[r2SCAN+rVV10] PdP2H2 (P21/c, no. 14): net spin moment = 0.00 Bohr magnetons per atom
[r2SCAN] CuNbO3 (C2/m): net spin moment = 0.00 Bohr magnetons per atom
[r2SCAN] SmLu2Pd2 intermetallic (R-3, no. 148) (remark: 4f moments left out): net spin moment = 0.00 Bohr magnetons per atom
[r2SCAN+rVV10] CsRu2Sb2 (I4/mmm): net spin moment = 0.00 Bohr magnetons per atom
[r2SCAN] molybdenum nickel phosphide (MoNiP) (Pnma, no. 62): net spin moment = 0.00 Bohr magnetons per atom
[r2SCAN+rVV10] K2HgO2 (I4/mmm): net spin moment = 0.00 Bohr magnetons per atom
[r2SCAN+rVV10] TlBiO2(NO3)2 (P2221, no. 17): net spin moment = 0.00 Bohr magnetons per atom
[r2SCAN] hafnium indium boride (Hf2InB2) (P-6m2, no. 187): net spin moment = 0.00 Bohr magnetons per atom
[r2SCAN] zirconium molybdenum sulfide (Zr3Mo7S18) (Cm, no. 8): net spin moment = 0.00 Bohr magnetons per atom
[r2SCAN+rVV10] LiMnO4 (Cmcm): net spin moment = 0.00 Bohr magnetons per atom
[r2SCAN] Y2RuAl intermetallic (Fm-3m, no. 225): net spin moment = 0.00 Bohr magnetons per atom
[r2SCAN+rVV10] NaBi5Re2O16 (P-1): net spin moment = 0.00 Bohr magnetons per atom
[rev-vdW-DF2] tetragonal PbTiO3 (P4mm): net spin moment = 0.00 Bohr magnetons per atom
[r2SCAN] Na2CdS2 (P-3m1): net spin moment = 0.00 Bohr magnetons per atom
[r2SCAN+D4] YCBr (C2/m): net spin moment = 0.00 Bohr magnetons per atom
[r2SCAN+rVV10] K3BS3 (P21/c, no. 14): net spin moment = 0.00 Bohr magnetons per atom
[r2SCAN+rVV10] potassium lanthanum telluride (K2La6Te7) (Fm-3m, no. 225): net spin moment = 0.00 Bohr magnetons per atom
[r2SCAN+rVV10] perovskite CaSnO3: net spin moment = 0.00 Bohr magnetons per atom
[r2SCAN+rVV10] CuTe2Cl (P21/c): net spin moment = 0.00 Bohr magnetons per atom
[r2SCAN+rVV10] Cs7BiTe (Amm2): net spin moment = 0.00 Bohr magnetons per atom
[r2SCAN] CsRu2P2 (I4/mmm): net spin moment = 0.00 Bohr magnetons per atom
[r2SCAN] sodium lutetium fluoride (NaLuF4) (P4/mmm, no. 123): net spin moment = 0.00 Bohr magnetons per atom
[r2SCAN] calcium actinium silver silicide (CaAcAgSi2) (Cmcm, no. 63): net spin moment = 0.00 Bohr magnetons per atom
[r2SCAN] potassium nickel boride (KNi12B6) (R-3m, no. 166): net spin moment = 0.00 Bohr magnetons per atom